hydrogen ingress at the stepped (211) face of iridium (most weakly bound atom of a 15.1 atoms/nm² H adlayer (11 per cell), the rest remaining adsorbed, from its most stable subsurface site within 2.15 Å of the surface to its most stable site at a depth of 2.15–4.3 Å) was studied in rev-vdW-DF2 (remark: not checked against measurements; not the effective barrier, as the route passes a lower minimum that would trap the atom), where its energy of the saddle point relative to the starting site, without zero-point energy equals 0.37 eV. Within RPBE on rescaled rev-vdW-DF2 geometries, outward diffusion of F at the Si/Ti-terminated C54-TiSi2(131) surface (axes a < b < c, the most weakly bound atom of an adsorbed layer of 9.5 F atoms/nm² (7 per cell), with the others left on the surface, from its most stable site 2.15 to 4.3 Å deep to that up to 2.15 Å deep) (remark: not checked against measurements; metastable, as a structure with a displaced host atom lies lower; the saddle leads to a state with a displaced host atom; not the effective barrier, as the route passes a lower minimum that would trap the atom) is found to have an energy of the saddle point relative to the starting site, without zero-point energy of 0.73 eV. Within r2SCAN+rVV10 on rescaled rev-vdW-DF2 geometries, outward diffusion of hydrogen at the ε-TaN(10$\bar{1}$1) surface with N termination (surface coverage of 9.5 H atoms per nm², 8 per supercell, most weakly adsorbed atom going from its most favorable site no deeper than 2.15 Å to its most favorable surface site, the rest left on the surface) (remark: not checked against measurements; the highest saddle may be that of a move along the surface; the saddle leads to a state with another adatom moved; not the effective barrier, as the route passes a lower minimum that would trap the atom) is found to have an energy of the saddle point relative to the starting site, without zero-point energy of 1.38 eV. diffusion of subsurface F toward the Sc-terminated ScSi(010) surface (c < a < b setting, F overlayer of 5.2 nm⁻² (3/cell), least-bound adatom moving from its lowest-energy site at 2.15–4.3 Å depth to its lowest-energy site at ≤ 2.15 Å, the rest remaining on the surface) was studied in RPBE on rescaled rev-vdW-DF2 geometries (remark: not checked against measurements; not the effective barrier, as the route passes a lower minimum that would trap the atom), where its energy of the saddle point relative to the starting site, without zero-point energy equals 1.65 eV.